[transition-state theory on optB88-vdW//r²SCAN+rVV10] amorphous HfO2 surface bearing 6.7 OH groups per nm², reaction O-H* + HfCl4 → O-HfCl3* + HCl at a full inhibitor layer of 2,2,6,6-tetramethyl-3,5-heptanedione (enol) (bound by Hthd + OH* → C11H19O2* + H2O; 1.7 per nm²), 1.19 nm² surface unit cell, gas-phase pressure of 10 Pa (remark: not checked against measurements; a surface atom is drawn up, over an unknown barrier; an unconfirmed saddle; one patch of a glass that a learned potential made; with estimated vibrations): lg(r_net / s⁻¹) per site, competing pathways excluded, T = 150 °C = -5.6, lg(r_net / s⁻¹) per site, competing pathways excluded, T = 250 °C = -4.7, lg(r_net / s⁻¹) per site, competing pathways excluded, T = 350 °C = -4.1
[r²SCAN+rVV10] one Ir atom on a substrate-free 1H-WSe2 single layer with an isolated Se vacancy in the upper atomic plane of Se (remark: this method missed its lab check): adsorption energy at the most stable site, relative to the isolated atom (positive = bound) = 5.90 eV, transition-state energy relative to the isolated atom, for passage through the sheet = -2.43 eV, energy change on moving one Ir atom from the bulk to its most stable site = 1.68 eV, energy of the penetration transition state referenced to bulk Ir = 5.16 eV, energy at the most stable site relative to an adatom on the pristine sheet = -3.35 eV, E_TS for penetration vs. adatom on the pristine sheet = 0.12 eV